crystal  symmetry  case  theory  remark  result
layer of O adatoms on the (111) surface of Ni  -  0.85 nm² of surface per periodic cell  optB88-vdW//rev-vdW-DF2  not checked against measurements; a forced packing, past saturation  mean formation energy per adsorbate (18.9 per nm², against O2(g)) -1.01 eV
Ru(acac)3 adsorbed on β-Si3N4(0001) with 6.0 F and 6.0 NH per nm²  -  not dissociated, surface concentration 0.67E14 cm-2  ωB97M-V//r²SCAN+rVV10  not checked against measurements  adsorption energy (negative if bound) -0.80 eV
the gas-phase dissociative ionization e⁻ + Si(O)H → SiO⁺ + H + 2 e⁻  -  -  PBE0-D3(BJ)//ωB97X-D3(BJ)  not checked against measurements  thermochemical threshold energy at 0 K 12.45 eV
surface-fluorinated (-111)-oriented monoclinic HfO2 (fluorine areal density 18.3 nm⁻²)  -  C atom (bonded to H and 2 O) of intact adsorbed HCOOH, at a coverage of 0.76/nm²  r²SCAN ΔSCF on r²SCAN+rVV10 geometries  not checked against measurements; the surface is metastable, as it has a lower form; a bond of the surface opens  initial-state part of the C 1s shift (relative to C bonded to H and 2 O in gaseous HCOOH) 2.40 eV
gas-phase dissociative electron attachment e⁻ + AlMe2(SiH3) → AlMe(SiH3) + CH3⁻  -  -  CCSD(T)//ωB97X-D3(BJ)  not checked against measurements  thermochemical threshold energy at 0 K 3.40 eV
Si(NH2)(OH)2-NH2 cluster model of silicon nitride at the third transition state of Si–N cleavage by H3PO4(aq)  -  3 further explicit waters, etchant at 1 mol/L, associative path; at this point: Si-N breaks  ωB97M-V/SMD//B3LYP-D4  -  Si-N Wiberg bond order (bond to the leaving group) 0.10; intrinsic atomic orbital charge on the central Si 1.92 e; intrinsic atomic orbital charge on the leaving N -0.85 e
protonolysis reaction WF6(g) + HCOOH(g) → W(HCOO)F5(g) + HF(g)  -  -  transition-state theory with Eckart tunneling on ωB97M-V//ωB97X-D3(BJ) (ωB97X-V for some structures)  this method missed its lab check on rates  log10 of the rate constant in cm³ molecule⁻¹ s⁻¹ (100 °C, high-pressure limit) -22.9; log10 of the rate constant in cm³ molecule⁻¹ s⁻¹ (200 °C, high-pressure limit) -21.0; log10 of the rate constant in cm³ molecule⁻¹ s⁻¹ (300 °C, high-pressure limit) -19.7; log10 of the rate constant in cm³ molecule⁻¹ s⁻¹ (400 °C, high-pressure limit) -18.8
pseudomorphic Ag on bare TiC(100)  -  1 monolayer  r²SCAN+rVV10  -  work function 5.01 eV; shortest distance from the first layer to substrate C 2.26 Å; Bader charge per atom of the first layer -0.03 e; magnitude of the top layer's Hirshfeld spin moment per atom 0.00 μB; top layer's d-band centre relative to the Fermi level -4.10 eV
monoclinic ZrO2  -  vacancy–Ge defect pair (V(O)–Ge(Zr)), defect charge +2, O site with CN = 3, host d(O–Zr) = 2.05–2.16 Å  r²SCAN  such values missed their lab check  initial-state O 1s binding-energy shift from the perfect crystal (one atom 3.1 Å from the defect's centre, the higher in value of 2 sorts there) 0.39 eV; initial-state O 1s binding-energy shift from the perfect crystal (one atom 3.2 Å from the defect's centre) 0.36 eV; initial-state O 1s binding-energy shift from the perfect crystal (one atom 3.6 Å from the defect's centre, the lower in value of 2 sorts there) 0.49 eV; initial-state O 1s binding-energy shift from the perfect crystal (one atom 3.6 Å from the defect's centre, the higher in value of 2 sorts there) 0.55 eV; initial-state O 1s binding-energy shift from the perfect crystal (one atom 3.7 Å from the defect's centre) 0.29 eV; initial-state O 1s binding-energy shift from the perfect crystal (one atom 3.9 Å from the defect's centre) 0.42 eV
alpha-quartz SiO2  P3221  Sn on Si's site next to interstitial O, charge +1, spin 1/2, about C1 symmetry, nucleus: Si with 4 O at 1.58 to 1.74 Å, 2.32 Å from the atom with the most spin  DD-PBE0 on HSE06 geometries  the isotropic part lacks core polarization  isotropic ²⁹Si hyperfine coupling a 12.2 MHz; axial ²⁹Si hyperfine coupling b (A∥ = a + 2b) -0.69 MHz
InGaZnO4  #10  vacancy–Hf defect pair (V(Ga)–Hf(In)), ordered cation arrangement, most stable geometry at each charge q  HSEsol  not checked against measurements  relaxation volume (charge -1, Fermi level at the valence band top) 1.8 Å³; relaxation volume (charge -1, Fermi level at the conduction band bottom) -1.8 Å³
Mo  Im-3m  free-standing 1.26 nm diameter [100] nanowire, 25 atoms per repeat  r²SCAN  -  share of the bulk's bonds lost in the ideal cut (bonds of up to 3.28 Å) 22 %; share of undercoordinated atoms in the ideal cut 64 %
Cu  Fm-3m  B step (close-packed, with a triangular microfacet) on the (111) surface, unreconstructed, one layer high, from the vicinal (775) surface with terraces 13.8 Å wide  r²SCAN+rVV10 on rescaled PBEsol geometries  such dipoles came out smaller than the few measured ones  step dipole moment per period (positive if it lowers the work function) 0.146 D
Si(111), with one H on each top Si atom  -  etch step (*Si)2SiF2 + HF(g) + NH3(g) → (*Si)SiF3 + *SiH + NH3(g) (HF breaking the Si-Si back bond, with NH3 as the proton's relay; once the site has reacted with 1 HF), 1.15 nm² cell  r²SCAN+rVV10  this method missed its lab check on barriers  activation barrier (from an intermediate) 0.80 eV; transition-state energy (relative to the separated reactants) -0.35 eV; reverse barrier (from the adsorbed products) 1.11 eV; overall barrier (largest rise from any state to a later one, desorption included) 0.80 eV
the gas-phase dissociative ionization e⁻ + SbCl2(SMe) → SbCl(SMe)⁺ + Cl + 2 e⁻  -  -  ωB97M-V//ωB97X-D3(BJ)  not checked against measurements  thermochemical threshold energy at 0 K 10.88 eV
dissociation of SiI3N(C(CH3)(NCH(CH3)2))(CH(CH3)2)* into SiI2N(C(CH3)(NCH(CH3)2))(CH(CH3)2)* and I* on Co/Si-terminated CoSi(100)  -  -  harmonic transition-state theory on optB88-vdW//rev-vdW-DF2  the same calculation in rev-vdW-DF2 missed its lab check on barriers; only an estimate, as no saddle converged  log10 of the backward rate constant in s⁻¹ (300 °C, per site at unit coverages) 4.4; log10 of the reaction probability per collision from the gas (300 °C) 0.0
the gas-phase dissociative electron attachment e⁻ + WO(NMe2) → W(NMe2)⁻ + O  -  -  r²SCAN-D4//ωB97X-D3(BJ)  not checked against measurements  thermochemical threshold energy at 0 K 7.28 eV
NH3 adsorbed on fluorinated anatase TiO2(001), with 4.7 terminal F per nm²  -  not dissociated, surface concentration 0.78E14 cm-2  r²SCAN+rVV10  not checked against measurements; the real surface's reconstruction is left out  adsorption energy (negative if bound) -1.33 eV
hexagonal GaN  -  As-on-Ga substitution, charge +1, spin 1/2, about C3v symmetry, nucleus: Ga with 4 N at 1.93 to 2.01 Å, 3.86 Å from the atom with the most spin, mean of 6 alike  r²SCAN on HSE06 geometries  this charge is never the stable one  quadrupole coupling eQVzz/h of ⁶⁹Ga 17.9 MHz; net spin on the atom (in its Voronoi cell) 0.000 electrons
1L-MoSe2 on 1L-WSe2 (antiparallel, AbA CbC)  -  sites labeled bottom to top, uppercase for anions, layers strained to the same lattice parameter, carriers induced equally by top and bottom gates, Fermi-Dirac occupations at 300 K, frozen geometry  LDA  not checked against measurements  share of the carriers on layer 1 from the bottom with 0.3×10¹³ electrons per cm² 0.28; share of the carriers on layer 2 from the bottom with 0.3×10¹³ electrons per cm² 0.72; share of the carriers on layer 1 from the bottom with 1×10¹³ electrons per cm² 0.30; share of the carriers on layer 2 from the bottom with 1×10¹³ electrons per cm² 0.70; share of the carriers on layer 1 from the bottom with 3×10¹³ electrons per cm² 0.33; share of the carriers on layer 2 from the bottom with 3×10¹³ electrons per cm² 0.67
reactant complex of the gas-phase ligand exchange Ir(EtCp)(chd) + AlH3 → IrH(chd) + AlH2(EtCp)  -  singlet; chd: 1,3-cyclohexadiene  ωB97X-D3(BJ)  -  entropy at 298 K and 1 bar relative to the separated reactants -159.6 J/(mol K); Ir-Al distance (additional bond between the two reactants) 2.81 Å; Ir-Al Mayer bond order (additional bond between the two reactants) 0.32; total Hirshfeld charge on the first reactant's atoms 0.36 e
gaseous [VCl4]2  -  -  ωB97M(2)//PBE0-D3(BJ)  a ground state's spin is unsure  energy of the triplet relative to the singlet 0.0 kJ/mol
bond scission in adsorbed CH3NCH2 yielding CH3NCH* + H* on the Ni/Si termination of NiSi(010) (Miller indices for b < a < c)  -  -  rev-vdW-DF2  -  C-H distance in the transition state (breaking bond) 1.59 Å; magnitude of the transition state's imaginary frequency (rigid slab) 901 cm-1; net Bader charge on the adsorbate in the transition state -1.23 e; zero-point correction to the forward barrier -0.20 eV
indium zinc oxide (amorphous, 1 In per 3 Zn)  -  O atom (bonded to 2 In and 2 Zn; 3.20 Å from the defect) at an O vacancy (charge 0; the missing O was bonded to 2 In and 2 Zn; nearest metals Zn at 1.5 Å, In at 1.9 Å, In at 2.4 Å, Zn at 2.6 Å and Zn at 3.0 Å)  r²SCAN  not checked against measurements; a learned potential made the glass; it may ionize in a larger cell; includes a lasting rearrangement of the glass; with the core hole its sign may differ  initial-state O 1s binding-energy shift (relative to its element's mean in the defect-free film) 0.53 eV; initial-state O 1s binding-energy shift (relative to the same atom without the defect) 0.14 eV
[Pb(C2O4)(H2O)3]⁰(aq)  -  square pyramidal, singlet, ligand bound by 2 carboxyl O; ligand, in any protonation state: oxalate  ωB97M-V/SMD//B3LYP-D4 with 12 explicit outer waters  -  total intrinsic atomic orbital charge on the outer waters 0.00 e
amorphous In-Ga oxide (In:Ga = 1:1)  -  In atom (bonded to 5 O; 3.44 Å from the defect) at an O vacancy holding two H (charge 0; as two H on metals; the missing O was bonded to 1 In and 2 Ga; nearest metals Ga at 1.9 Å, Ga at 2.0 Å, In at 2.2 Å, In at 3.2 Å and Ga at 3.2 Å)  HSE06 on r²SCAN geometries  such values missed their lab check, which had only other elements; a learned potential made the glass  quadrupole coupling C_Q of ¹¹⁵In -265 MHz
substitutional Ga on the N site (Ga_N) in freestanding monolayer h-BN  -  -  dielectric-dependent range-separated hybrid r²SCAN  the conduction band edge is a weakly bound state; such values missed their lab check  transition level below conduction band (+1/0) 4.90 eV; transition level below conduction band (0/-1) 2.03 eV
GaN with 4.17% cation-site B doping in the layered-hexagonal (h-BN-type) phase, layers held planar  -  in-plane cell vectors of the wurtzite phase's (0001) plane scaled by -3% biaxial strain, one special quasi-random Ga46B2N48 cell  r²SCAN+rVV10  not checked against measurements  lattice constant a 3.056 Å; lattice constant c 5.913 Å
isolated neutral Cu–I diatomic system  -  lowest state found, V(r)/(Z_1Z_2e²/4πε_0r)  scalar-relativistic r²SCAN  not checked against measurements  screening function (2.2 Å apart) -0.000304
Al2Lu  #227  Al antisite on the Lu site  r²SCAN + dilute-defect thermodynamics  not checked against measurements  effective formation energy at low temperature (stoichiometric crystal) 1.71 eV
bare TiN(100) surface  -  reaction MoF6 → MoF5* + F* at a full inhibitor layer of bis(dimethylamino)dimethylsilane (bound by SiMe2(NMe2)2 → SiC4H12N* + C2H6N*; 1.1 per nm²), cell footprint 1.78 nm²  optB88-vdW//r²SCAN+rVV10  not checked against measurements; from a constrained structure, not a true saddle; its electronic state is in doubt  transition-state energy (relative to the separated reactants) -3.96 eV; activation barrier (from the adsorbed state) 0.60 eV; shift of the transition-state energy by the inhibitor (inhibited less uninhibited surface, each at its best site) 0.00 eV
the reaction CH2NH2* → CHNH2* + H* on Si-terminated C54-TiSi2(111)  -  -  rev-vdW-DF2  -  C-H distance in the transition state (breaking bond) 1.65 Å; magnitude of the transition state's imaginary frequency (rigid slab) 911 cm-1; net Bader charge on the adsorbate in the transition state -1.06 e; zero-point correction to the forward barrier -0.17 eV